CaLa in P4/mmm by PBEsol (remark: doubtful: the cell and its end members may not have kept one structure) → mixing enthalpy (reference states: Ca and La, both in space group Fm-3m) 114.8 meV per atom